Q: What does PBE0-D3(BJ) give for gaseous PMe2(NCO)?
A: The dipole moment is 3.08 D, the HOMO energy is -6.79 eV, the calculated HOMO-LUMO gap is 6.44 eV, the zero-point energy is 234.3 kJ/mol, the standard entropy at 298 K is 360 J/(mol K) and the harmonic wavenumber of the strongest infrared band is 2378 cm-1.

Q: What does r2SCAN on r2SCAN+rVV10 geometries give for a surface Al atom (bonded to 6 Ni and 3 Al, and to Cl of the adsorbate; 0.1 Å above the adsorbate-free surface's top heavy atom; one of 4 alike) beside intact adsorbed SnCl4 on clean (110)-oriented NiAl surface (surface concentration Γ = 1.08 nm⁻²) (remark: partly dissociated, with a bond stretched by over 18%; at best metastable, as a reacted form is lower)?
A: The Bader charge of Al (ground state) is 1.80 e and the Bader charge of Al (with the core hole, counting its charge) is 0.40 e.

Task: estimate the transition-state theory on HSE06-D3(BJ)//r2SCAN+rVV10 result for the reaction O-H* + AlMe2(OiPr) → O-AlMe(OiPr)* + CH4 (AlMe2(OiPr) = isopropoxodimethylaluminium) at a full inhibitor layer of bis(dimethylamino)dimethylsilane (bound by SiMe2(NMe2)2 + H* → SiC4H12N* + C2H7N; 2.1 per nm²), less one molecule per cell, on non-crystalline SiO2 with 4.1 surface OH groups per square nanometer (lateral cell area 1.45 nm², under 10 Pa of gas) (remark: not checked against measurements; one patch of a glass that a learned potential made; the reference layer relaxed to a lower form; the slab has a lower form; with estimated vibrations).
Answer: log10 of the net rate per site in s⁻¹, ignoring competing reactions (150 °C) -1.7, log10 of the net rate per site in s⁻¹, ignoring competing reactions (250 °C) 0.4 and log10 of the net rate per site in s⁻¹, ignoring competing reactions (350 °C) -0.1

Task: estimate the r2SCAN+rVV10 result for polar orthorhombic (Pca21) HfO2 with La on 6.25% of the cation sites and compensating vacancies on 1.56% of the O sites ((111)-oriented film at 0% biaxial strain, single Hf30La2O63 special quasirandom structure) (remark: not checked against measurements).
Answer: calculated band gap (counting any defect levels) 3.98 eV

Task: estimate the RPBE result for indium (In) (space group I4/mmm) (body-centred tetragonal structure) (remark: in r2SCAN the structure is unstable, or nearly so, even before it's strained).
Answer: lattice constant a 3.437 Å and lattice constant c 4.865 Å
Experimentally, it has a = 4.598 Å (tetragonal, 298 K, face-centred cell).

Q: What does r2SCAN on HSE06 geometries give for a Cu dopant on a Si site (Cu_Si) in sinoite (disilicon dinitride oxide) (charge +1, spin 2, about C1 symmetry, nucleus: Cu with 1 O at 1.78 Å and 3 N at 1.85 to 1.97 Å, part of the defect and with the most spin) (remark: not checked against measurements)?
A: The quadrupole coupling eQVzz/h of ⁶³Cu is 25.5 MHz.

Q: What does ωB97M-V//ωB97X-D3(BJ) give for the gas-phase ligand exchange Ir(acac)(cod) + BH3 → IrH(cod) + BH2OC(CH3)(CHC(CH3)(O)) (acac: acetylacetonate, cod: 1,5-cyclooctadiene)?
A: The Eckart tunneling factor at the highest transition state (100 °C) is 1, the Eckart tunneling factor at the highest transition state (200 °C) is 1, the Eckart tunneling factor at the highest transition state (300 °C) is 1 and the Eckart tunneling factor at the highest transition state (400 °C) is 1.

Q: What does LAK on r2SCAN geometries give for an O atom (bonded to 1 In, 1 Ga and 1 Zn; 2.82 Å from the defect) at an O vacancy holding one H (charge +1; as H on metal; the missing O was bonded to 3 In; nearest metals In at 2.1 Å, In at 2.1 Å, In at 2.2 Å, Zn at 2.9 Å and Ga at 3.4 Å) in InGaZnO4 quenched into the amorphous state at 3 K ps⁻¹ (remark: such values missed their lab check; a learned potential made the glass)?
A: The quadrupole coupling C_Q of ¹⁷O is 4.92 MHz.

Task: estimate the RPBE on r2SCAN geometries result for Co on Al's site at the antiphase boundary on (111) in Al3Sc (space group Pm-3m) (with a shift of 1/2[1-10]) (remark: not checked against measurements).
Answer: segregation energy (on the site nearest the fault plane, negative if bound) 0.220 eV and segregation energy (on the lowest site near the fault, negative if bound) -0.025 eV

Task: estimate the r2SCAN with HSE06 band edges result for an Ag dopant on a Hf site (Ag_Hf) in monoclinic hafnium oxide (remark: less sure for a partly filled d or f shell; the host's gap may be too narrow).
Answer: transition level above valence band (-2/-3) 3.04 eV and transition level below conduction band (-2/-3) 2.65 eV

Q: What does ωB97M-V//r2SCAN+rVV10 give for the reaction Zn* + 2 CH3COOH(g) → Zn vacancy holding 2 H + Zn(CH3COO)2(g) at a top Zn atom (originally bonded to 3 O) on bare wurtzite ZnO(10-10) (1.34 nm² cell) (remark: r2SCAN+rVV10 missed its lab check on which materials etch)?
A: The overall reaction energy per atom removed is -0.43 eV.

Q: What does ωB97X-D3(BJ) give for gaseous Sn(OtBu)4⁺ (doublet, rearranged, cation of: tetrakis(tert-butoxo)tin)?
A: The zero-point energy is 13.718 eV.

Task: estimate the r²SCAN result for wurtzite-type Al0.75Sc0.25N containing O at 6.25% of anion sites and charge-balancing cation vacancies at 2.08% of cation sites ((0001)-oriented film at -3% biaxial strain, single Al35Sc12N45O3 special quasirandom structure) (remark: not checked against measurements).
Answer: longitudinal sound speed along c at open circuit 10.00 km/s

Task: estimate the r2SCAN+rVV10 result for free-standing 1T-PtSe2 monolayer with Sn at the Se site (remark: not checked against measurements).
Answer: formation energy when neutral (from α-Sn and solid Se) 1.52 eV

Task: estimate the LAK result for an O vacancy in an Pt(111)/monoclinic HfO2(010)/Pt(111) stack (in m-HfO2, 9.7 Å from the outermost atomic plane of the electrode at interface 1, coordinated by 3 Hf, 9.4×10¹³ cm⁻²) (remark: one site in one model; includes a wider rearrangement of the stack; a lone defect's would differ; includes a false magnetism of the electrode; far spins add noise; not checked against measurements).
Answer: formation energy at the electrode's Fermi level (against O2 molecules) 5.75 eV, scavenging energy to move this site's O into the electrode (negative if favourable) (between the electrode's inner atoms) 7.01 eV and energy to move this site's O to the nearer interface (negative if favourable) 3.46 eV

Task: estimate the HSE result for a vacant Ga site (Va_Ga) in zinc-blende gallium phosphide (charge -2, spin 1/2, about C3v symmetry, nucleus: Ga with 4 P at 2.36 to 2.37 Å, 4.5 Å from the atom with the most spin, mean of 3 alike) (remark: the isotropic part lacks core polarization).
Answer: isotropic ⁶⁹Ga hyperfine coupling a -9.54 MHz and axial ⁶⁹Ga hyperfine coupling b (A∥ = a + 2b) -0.28 MHz

Q: What does rev-vdW-DF2 give for the reaction Si(CH3)2(CHCH2)* → Si(CH3)2* + CH2CH* on Cu(111) (remark: not checked against measurements)?
A: The reaction energy (each species adsorbed separately) is 0.92 eV.

Task: estimate the ωB97M-V/SMD//B3LYP-D4 with no outer waters result for the monoanion [FeCl3(H2O)2]⁻ in water solution (trigonal bipyramidal, quintet).
Answer: intrinsic atomic orbital charge on Fe 1.28 e, mean intrinsic atomic orbital charge per Cl ligand -0.79 e, mean intrinsic atomic orbital charge per water ligand 0.05 e, intrinsic atomic orbital charge on the most positive H 0.418 e and spin population on Fe 3.74

Q: What does PBE0-D3(BJ) give for gaseous Pt(CO)3(py) (py: pyridine)?
A: The Pt-C distance (centre to ligand) is 1.911 Å, the Pt-N distance (centre to ligand) is 2.458 Å, the intrinsic atomic orbital charge on the central Pt is 0.68 e and the Bader charge on the central Pt is 0.33 e.

Task: estimate the binary-encounter-Bethe (BEB) theory on Hartree-Fock orbitals with an ωB97M-V threshold result for gaseous ZrF4(NHMe2) (name: (dimethylamine)tetrafluorozirconium) (remark: not checked against measurements; Hartree-Fock's electronic state may differ from DFT's).
Answer: electron-impact ionization rate coefficient (Maxwellian electrons, kT = 2 eV) 6.7e-17 m³/s, electron-impact ionization rate coefficient (Maxwellian electrons, kT = 3 eV) 8.4e-16 m³/s, electron-impact ionization rate coefficient (Maxwellian electrons, kT = 5 eV) 8.4e-15 m³/s and electron-impact ionization rate coefficient (Maxwellian electrons, kT = 10 eV) 6.3e-14 m³/s

Q: What does r2SCAN on r2SCAN+rVV10 geometries give for the reaction Si-O + HBr → Si-Br + H-O of one molecule with one Si-O bond in Si22C22O33H66 supercell representing low-k OSG (SiCOH) with one terminal methyl per Si (attack at the Si of one SiO3C1 unit, 1.63 Å bond taken as typical, leaving O shared by 2 Si with a bridging angle of 130°) (remark: the same calculation in r2SCAN+rVV10 missed its lab check on reaction energies; the glass is a bond-switching model)?
A: The reaction energy (from the free gas and the empty glass, negative if favourable) is 0.68 eV.

Task: estimate the rev-vdW-DF2//r2SCAN+rVV10 result for the reaction [C3H7O]* + Mo(CO)6 → [C3H7O]Mo(CO)5* + CO at a full inhibitor layer of isopropanol (bound by iPrOH → C3H7O* + ½ H2; 4.0 per nm²), less one molecule per cell, on clean W(110) surface (1.48 nm² surface unit cell) (remark: not checked against measurements; other bonds change too).
Answer: reaction energy (from the separated reactants to the adsorbed products) -2.83 eV and reaction energy (from the separated reactants to the separated products) -2.72 eV

Q: What does r2SCAN+rVV10 give for an O atom (bonded to O of the surface; accepting 2 H bonds from O) of adsorbed atomic O on OH-terminated 4H-SiC(0001) (one OH per surface Si atom) (surface concentration Γ = 1.02 nm⁻²) (remark: an idealized termination; at best metastable, as a reacted form is lower)?
A: The bond length O-O (to the surface) is 1.47 Å, the shortest hydrogen-bond length from H to its acceptor (accepted from O) is 1.53 Å and the height above the adsorbate-free surface's top heavy atom is 1.0 Å.

Task: estimate the transition-state theory on optB88-vdW//r2SCAN+rVV10 result for the reaction O-H* + MoCl5 → O-MoCl4* + HCl on amorphous WO3 surface bearing 4.1 OH groups per square nanometer, a model of the native oxide on W metal (lateral cell area 1.46 nm², under 10 Pa of gas) (remark: not checked against measurements; one patch of a glass that a learned potential made).
Answer: Arrhenius activation energy of desorption of the gaseous product (250 °C) 0.33 eV and log10 of the rate constant of desorption of the gaseous product in s⁻¹ (250 °C) 11.7